First-principles data

the Rh-Al compound Rh7Al (space group Fm-3m) (-2.25% biaxial strain in the (001) plane, other dimensions held) was studied in BEEF-vdW, where its mean density of states in a window of roughly ±0.2 eV centred on EF equals 1.010 states/eV per atom, its strain-induced change in total energy equals 25.48 meV atom⁻¹ and its avg. in-plane stress (+ = tension) equals -13.11 GPa. Within EV93, the lanthanum aluminum fluoride LaAlF6 (space group Fm-3m) (+2% uniaxial strain along [110]) (remark: doubtful) is found to have a hole conductivity effective mass (directional harmonic mean) of 5.723 m₀. the barium lanthanum iron oxide BaLaFe2O5 (space group P4/mmm) (no spin) was studied in r2SCAN meta-GGA, where its mean density of states in a window of roughly ±0.2 eV centred on EF equals 1.189 states/eV per atom. Zr2ScRh3 (space group Immm) was studied in PET-OMat-S (machine-learned potential), where its average volume per atom equals 17.9 Å³ per atom.